Simulation summary

Formula	Symmetry	Functional	Magnetic moment per atom [μB per atom]
MnCu$_3$Au$_4$	Pmma	r²SCAN	0.54
HgCo(CO3)2	R-3	r2SCAN+U	0.00
Ba$_2$PuTaO$_6$	C2/m	r2SCAN+U	0.00
MgNiAs$_2$O$_7$	P2$_1$/c	r2SCAN+U	0.00
monoclinic Na5US5	C2/m	r²SCAN	0.00
NpSnCl$_5$	P2$_1$/m	r2SCAN+rVV10	0.00
Rb$_3$AgHg$_2$F$_9$	P$\bar{3}$m1	r²SCAN	0.00
C$_{14}$H$_{20}$CuN$_{10}$O$_8$	P$\bar{1}$	r2SCAN+rVV10	0.02
C6H14CuN8O10	P-1	r2SCAN+rVV10	0.00
K$_2$CaPu$_3$O$_{12}$	C2/m	r²SCAN	0.22
TiMnRu$_2$	P4/mmm	r²SCAN	0.00
MgNiPt$_4$Ga$_2$	P4/mmm	r²SCAN	0.00
Hf$_6$Co$_5$Pt	Cmmm	r²SCAN	0.52
Sr3ScCrO6	R-3c	r2SCAN+U	0.00
Ca$_2$YMg	P4mm	r²SCAN	0.00
PdCrS$_2$	P6$_3$/mmc	r²SCAN	0.00
Yb$_3$Ir$_3$Ga$_8$	Immm	r²SCAN	0.04
La$_5$PtZn$_4$	P4/mmm	r²SCAN	0.02
Cs$_2$Co$_2$PtSe$_4$	Fmmm	r2SCAN+rVV10	0.00
Yb$_4$Rh$_7$Ge$_6$	Im$\bar{3}$m	r²SCAN	0.06
NaAmIrH$_6$	F$\bar{4}$3m	r²SCAN	0.78
ordered MnBr$_{0.5}$Cl$_{2.5}$	Amm2	r2SCAN+U+rVV10	1.00
CoRh$_3$	Imm2	r²SCAN	0.92
V$_2$MoCr	P4/mmm	r²SCAN	0.00